First-principles data

Calculations on Hf3NbS8 (P2/m, no. 10) with PBE+D3(BJ) yield a density of states N(E) averaged over approximately EF ± 0.4 eV of 0.240 states/eV per atom. With GGA-PBE, we obtain for TaVN2 (P-6) (at 6 GPa) a density of states N(E) averaged over approximately EF ± 0.4 eV of 0.236 states/eV per atom. Calculations on Hf5C5O2 (C2/m) (on the lattice of Hf5N5O2) with r²SCAN yield a density of states N(E) averaged over approximately EF ± 0.4 eV of 0.192 states/eV per atom. Calculations on Au5Cu3Sn8 (P2/m) (+2% uniaxial strain along [001], other dimensions held) with GGA-PBEsol yield a density of states N(E) averaged over approximately EF ± 0.4 eV of 0.358 states/eV per atom, an E_strained − E_unstrained of 4.048 meV atom⁻¹ and a tension-positive uniaxial stress of 3.172 GPa. With GGA-PBE, we obtain for VMo2N3 (P-6m2) a density of states N(E) averaged over approximately EF ± 0.4 eV of 0.513 states/eV per atom. With r2SCAN+D3(BJ), we obtain for MoS8TaW2 (P3m1, no. 156) a density of states N(E) averaged over approximately EF ± 0.4 eV of 0.165 states/eV per atom. Calculations on Ge6Hf4Ni7 (Im-3m, no. 229) (under biaxial strain of +4.5% in the (001) plane, other dimensions fixed) with r²SCAN yield a density of states N(E) averaged over approximately EF ± 0.4 eV of 0.736 states/eV per atom and a mean biaxial stress (tension positive) of 13.66 GPa. Calculations on o-zirconium ruthenium phosphide (uniaxial [001] strain of +1%) with r²SCAN yield a density of states N(E) averaged over approximately EF ± 0.4 eV of 0.528 states/eV per atom, an E_strained − E_unstrained of 1.383 meV atom⁻¹ and a tension-positive uniaxial stress of 2.749 GPa. Calculations on NbO8TiV2 (Cmmm, no. 65) with vdW-DF-cx yield a density of states N(E) averaged over approximately EF ± 0.4 eV of 0.445 states/eV per atom, a spin polarization near the Fermi level of 90.26 % and a maximum site-projected spin moment of 1.336 Bohr magnetons. Experiment gives AgMn3N (Pm-3m) an ordered moment of 3.1 μB (for Mn). With r²SCAN, we obtain for AgMn3N (P-4m2, no. 115) a density of states N(E) averaged over approximately EF ± 0.4 eV of 0.472 states/eV per atom and a maximum site-projected spin moment of 3.675 Bohr magnetons. Calculations on Fe6Si6Zr (Cmmm, no. 65) with GGA-PBE (remark: doubtful) yield a density of states N(E) averaged over approximately EF ± 0.4 eV of 0.801 states/eV per atom and a maximum site-projected spin moment of 1.394 Bohr magnetons. Calculations on Fe2PtRu (P4/mmm, no. 123) with r²SCAN yield a density of states N(E) averaged over approximately EF ± 0.4 eV of 0.688 states/eV per atom and a maximum site-projected spin moment of 3.088 Bohr magnetons.